First-principles data

With PBEsol on rescaled r2SCAN geometries, we obtain for OsSi [Pm$\bar{3}$m, no. 221] (remark: not checked against measurements) a bulk ballistic conductance per unit area along [111] at 300 K of 0.486 ×10¹⁵ S/m². With r2SCAN, we obtain for Pt$_2$Al$_3$ [P$\bar{3}$m1, no. 164] (remark: not checked against measurements) a bulk ballistic conductance per unit area along [2$\bar{1}$$\bar{1}$0] at 300 K of 0.484 ×10¹⁵ S/m². Calculations on Ni$_2$Al$_3$ [P$\bar{3}$m1, no. 164] with PBEsol on rescaled r2SCAN geometries (remark: not checked against measurements) yield a bulk ballistic conductance per unit area along [10$\bar{1}$0] at 300 K of 0.605 ×10¹⁵ S/m². With PBEsol on rescaled r2SCAN geometries, we obtain for Os2Al3 [I4/mmm] (remark: not checked against measurements) a bulk ballistic conductance per unit area along [1$\bar{1}$0] at 300 K of 0.579 ×10¹⁵ S/m². Calculations on Ru$_2$Al$_3$ [I4/mmm, no. 139] with r2SCAN (remark: not checked against measurements) yield a bulk ballistic conductance per unit area along [110] at 300 K of 0.514 ×10¹⁵ S/m². Calculations on Al3Hf [I4/mmm] (D022 structure) with PBEsol on rescaled r2SCAN geometries (remark: not checked against measurements) yield a bulk ballistic conductance per unit area along [001] at 300 K of 0.474 ×10¹⁵ S/m². With r2SCAN, we obtain for W2N [I41/amd] (remark: not checked against measurements) a bulk ballistic conductance per unit area along [001] at 300 K of 0.722 ×10¹⁵ S/m².